Crystal	Symmetry	System	Theory	Remark	Result
strontium orthostannate	Cmce, no. 64	-	GGA-PBEsol	-	lowest optical-branch frequency at the BZ center (negative for an imaginary mode) -29.26 cm⁻¹
Rb2KTlCl4	P2/m, no. 10	-	PET-OMat-S (machine-learned potential)	-	lowest optical-branch frequency at the BZ center (negative for an imaginary mode) 32.59 cm⁻¹
LaIr2B2N	I4/mmm, no. 139	uniaxial ε_[001] = +1.6%, ε_⊥ = 0	r²SCAN	-	average DOS within approximately ±0.2 eV of the Fermi level 0.179 states/eV per atom; energy difference ΔE with respect to the unstrained lattice 3.512 meV/atom; uniaxial stress (+ tensile, − compressive) 5.631 GPa
CsGeF3	R3c, no. 161	-	GGA-PBEsol	doubtful	effective mass of electrons 0.82 m0
cubic CsO4Cl	-	-	RS-DDH	-	calculated direct band gap 10.03 eV
Ti4S5Te3	P3m1	+2.4% uniaxial strain along [11-20]	r2SCAN+D3(BJ)	-	lattice constant a 3.528 Å; c-axis length 24.77 Å; density 4.503 g/cm³; mean nearest-neighbour (NN) spacing 2.524 Å; min. Te–1NN distance 2.718 Å; longest center-to-vertex distance in the Te coordination polyhedron 2.793 Å
LaNiSb	F-43m, no. 216	-	PET-OMAD-S (machine-learned potential)	without LO-TO splitting	maximum zone-center phonon frequency (no LO-TO splitting) 154 cm⁻¹
Sc2PdCu	P4/mmm, no. 123	-	r²SCAN	doubtful	ρ(300 K) 17 μΩ cm
CaHOBr	P63mc, no. 186	-	r²SCAN	-	lowest optical-branch frequency at the BZ center (negative for an imaginary mode) 53.21 cm⁻¹
MgPb4Se3S2	Immm, no. 71	-	GGA-PBEsol	-	formation energy -0.7 eV/atom
TiIn4N5	I-4m2, no. 119	-	PET-MAD-S 1.6 (machine-learned potential)	-	lowest optical-branch frequency at the BZ center (negative for an imaginary mode) 78.31 cm⁻¹
ZrSi2CGe2	Imm2, no. 44	(100) in-plane biaxial strain of +3%	GGA-PBEsol	doubtful	energy difference ΔE with respect to the unstrained lattice 24.25 meV/atom